Simulation summary

Within rVV10, a Mn$_{2}$FeGa(110) slab (Fm$\bar{3}$m, cubic) (film thickness 8.2 Å) is found to have an electron work function of 4.9 eV.

A free-standing 2D crystal of TiTe$_{5}$ (Cmcm, orthorhombic) (layer count 1) was studied in HSE06+D3(BJ) (remark: doubtful), where its electron work function equals 4.3 eV.

a MoZn$_{3}$(0001) slab (P6$_{3}$/mmc, hexagonal) (film thickness 11.1 Å) was studied in HSEsol, where its electron work function equals 4.6 eV.

Within HSE12s, the (100) surface of Co2WSi2 (I4/mmm) (5.3 Å film) is found to have an electron work function of 5.0 eV.

Within r2SCAN+rVV10, a V$_{5}$Cr$_{3}$(110) slab (P4/mmm, tetragonal) (film thickness 4.1 Å) is found to have an electron work function of 4.8 eV.

Within HSE06, a Pd$_{2}$NiAu(11$\bar{2}$0) slab (R$\bar{3}$m, rhombohedral) (film thickness 6.9 Å) (remark: doubtful: the cells may be in different spin or electronic states, so their differences needn't come from the stated change) is found to have an electron work function of 4.6 eV.

Within LDA, a MnFe$_{2}$CoNi$_{2}$(110) slab (P4/mmm, tetragonal) (film thickness 3.4 Å) is found to have an electron work function of 4.6 eV.

Within HSE06, a (100) film of MoAlSb (about 9 Å thick, with Tl for the outermost Al) is found to have an electron work function of 4.1 eV.

Within LDA, an IrCuO$_{4}$(110) slab (I4$_{1}$md, tetragonal) (film thickness 6.6 Å) is found to have an electron work function of 6.9 eV.

a MgRh$_{3}$In$_{2}$(11$\bar{2}$0) slab (P$\bar{3}$m1, trigonal) (film thickness 8.9 Å) was studied in HISS, where its electron work function equals 4.4 eV.

an ordered YIn$_{0.2}$Al$_{0.8}$(110) slab (P4/mmm, tetragonal) (film thickness 5.1 Å) was studied in PBEsol, where its electron work function equals 3.1 eV.

an ordered Ta$_{0.5}$Nb$_{0.5}$W$_{3}$(010) slab (Imm2, orthorhombic) (film thickness 11.2 Å) was studied in PBEsol, where its electron work function equals 4.8 eV.

Within PBEsol, a NbAu(110) slab (P4/mmm, tetragonal) (film thickness 12.0 Å) is found to have an electron work function of 4.4 eV.

Within PBEsol, a Co$_{3}$Ni(11$\bar{2}$0) slab (R$\bar{3}$m, rhombohedral) (film thickness 7.3 Å) is found to have an electron work function of 4.5 eV.

a Rh$_{2}$Pt$_{3}$(110) slab (I4/mmm, tetragonal) (film thickness 3.9 Å) was studied in HSE06, where its electron work function equals 5.8 eV.

a UBiTe(100) slab (P4/nmm, tetragonal) (film thickness 8.7 Å) was studied in HSE06, where its electron work function equals 4.2 eV.

Within HSE06, the (010) surface of Ag2CuZn3 (Cmmm) (19.0 Å film) is found to have an electron work function of 4.6 eV.

an Y$_{3}$FeAl$_{3}$Sn$_{2}$(10$\bar{1}$0) slab (P$\bar{6}$2m, hexagonal) (film thickness 6.2 Å) was studied in r2SCAN, where its electron work function equals 3.8 eV.

a Ti$_{6}$O(100) slab (Cmmm, orthorhombic) (film thickness 8.8 Å) was studied in r2SCAN, where its electron work function equals 4.2 eV.

Within mTASK, a Ta$_{2}$W$_{3}$Si$_{10}$(001) slab (C2/m, monoclinic) (film thickness 10.2 Å) is found to have an electron work function of 3.5 eV.

Within HSE06, an Ir$_{2}$Co$_{3}$(110) slab (I4/mmm, tetragonal) (film thickness 7.5 Å) (remark: doubtful) is found to have an electron work function of 4.8 eV.

a BaScSi(100) slab (P4/nmm, tetragonal) (film thickness 9.5 Å) was studied in r2SCAN, where its electron work function equals 2.8 eV.

Within r2SCAN, a Li$_{2}$BaMg$_{2}$Si$_{2}$(10$\bar{1}$0) slab (R$\bar{3}$m, rhombohedral) (film thickness 3.9 Å) is found to have an electron work function of 2.5 eV.

Within PBEsol, a film with its surfaces parallel to the (101) planes of Pt$_{4}$Ag (~10 Å thick ({531} of the parent cubic lattice), outermost Pt replaced by Ni) is found to have an electron work function of 4.9 eV.

Within LDA, a Ni$_{3}$InBi(11$\bar{2}$0) slab (P$\bar{6}$m2, hexagonal) (film thickness 8.5 Å) is found to have an electron work function of 4.6 eV.

Within r2SCAN+SOC, the (100) surface of Zr2AuAl2 (P4/mbm) (19.7 Å film) is found to have an electron work function of 3.8 eV.

Within r2SCAN, a film with its surfaces parallel to the (10$\bar{1}$0) planes of MgAl$_{2}$B$_{6}$ (film thickness ca. 14 Å, Miller–Bravais indices {11-20} in the hexagonal parent, Sn substitution at the outermost Al positions) (remark: doubtful) is found to have an electron work function of 3.8 eV.

The (100) surface of AuSn5P4 (I4/mmm) (7.8 Å film) was studied in LDA (remark: doubtful: the k-mesh, or the interpolation on it, may be too coarse), where its electron work function equals 4.8 eV.

a Nb$_{2}$CuAl$_{3}$(10$\bar{1}$0) slab (P6$_{3}$/mmc, hexagonal) (film thickness 13.3 Å) was studied in r2SCAN+rVV10, where its electron work function equals 4.3 eV.

Within PBEsol, a film with its surfaces parallel to the (0001) planes of Co$_{3}$Zn$_{2}$Ge$_{2}$ (~13 Å thick, indexed on the ordered crystal's axes) is found to have an electron work function of 4.3 eV.

Within HSE06, a Sr$_{5}$AgZn$_{4}$(101) slab (P4/mmm, tetragonal) (film thickness 11.2 Å) is found to have an electron work function of 3.0 eV.

a Fr$_{2}$NbBr$_{6}$(110) slab (Fm$\bar{3}$m, cubic) (film thickness 3.8 Å) was studied in HISS, where its electron work function equals 4.6 eV.